Crystal & System & Theory & Result \\
\hline
polar orthorhombic (Pca21) ZrO2 with La on 6.25% of the cation sites and compensating vacancies on 1.56% of the O sites & (001) layer biaxially strained by +2%, one Zr30La2O63 quasirandom cell, no configurational averaging & r2SCAN+rVV10 & mean Bader charge of Zr 2.69 e \\
antipolar Pbca phase of ZrO2 & lattice-matched to the polar phase's (101) plane under -2% biaxial strain, in its own preferred orientation by energy & r2SCAN+rVV10 & mean Bader charge of Zr 2.69 e; mean Bader charge of O -1.34 e \\